Formula & Method & Remark & Mean Z*_Al [e] & Mean Z*_B [e] & Mean Z*_Ba [e] & Mean Z*_N [e] & Mean Z*_O [e] & Mean Z*_Si [e] \\
\hline
glassy Si₀.₆₈B₀.₁₇Al₀.₀₉Ba₀.₀₆O₁.₂₉₄N₀.₃₄₄ & r²SCAN+rVV10 & a learned potential made the glass & 2.63 & 2.04 & 2.64 & -1.98 & -1.71 & 3.18 \\